With HSE06//r2SCAN+rVV10, we obtain for α-cristobalite SiO2(101) with 4.9 single silanols per nm², after replacing 2.5 OH per nm² by Cl (1.63 nm² cell) a vacuum-referenced valence-band maximum (VBM) of the slab of -9.28 eV and a lowest unoccupied state of the slab, referenced to the vacuum level of -1.52 eV.

Calculations on Ir(CH3C(O)CC(CH3)O)(CO)2 adsorbed on Ir(111) with r2SCAN+rVV10//rev-vdW-DF2 (remark: the same calculation in rev-vdW-DF2 missed its lab check) yield a formation energy w.r.t. Ir(s) + CH₄(g) + H₂O(g) + H₂(g) of 7.74 eV.

Calculations on monoclinic HfO2 (P21/c) with HSE06 yield a Hf–O distance (5th nearest O atom) of 2.15 angstrom, a Hf–O stretching force constant for the 5th nearest O atom of 3.6 eV/Å², a Hf–O distance (6th nearest O atom) of 2.22 angstrom, a Hf–O stretching force constant for the 6th nearest O atom of -0.2 eV/Å², a Hf–O distance (7th nearest O atom) of 2.23 angstrom and a Hf–O stretching force constant for the 7th nearest O atom of 1.0 eV/Å².

Calculations on an interstitial Ca atom in diamond cubic silicon (charge +1, spin 1/2, about C3v symmetry, nucleus: Si with 4 Si at 2.34 to 2.49 Å and 1 Ca at 2.81 Å, 2.81 Å from the atom with the most spin, mean of 3 alike) with PBEsol on HSE06 geometries (remark: probably depends on the cell's size) yield a net unpaired spin inside the atomic Voronoi polyhedron of 0.020 electrons.